First-principles data

Compound, Symmetry, System, lab value, Theory, Calculated lowest direct band-gap energy E_dir [eV]
ordered Cd0.5Zn0.5Cl2, C2/m, -, -, PBE+D3(BJ), 3.815
zirconium(IV) oxide (ZrO2), P4_2/nmc, -, "ZrO2 (tetragonal, P42/nmc): smallest direct gap 5.87 eV (film, nanostructure, 5 nm layers in Al2O3 nanolaminate, Al2O3 absorption subtracted, optical transmission and reflection)", revTPSS, 4.253
ordered Ge0.25Si0.75(11-20) surface, P3m1, 9.6 Å film with H-terminated surfaces, -, PBE0@PBE, 2.945
AlAs2B3P2(11-20) surface, R3m, 8.5 Å slab, -, HSE06, 1.625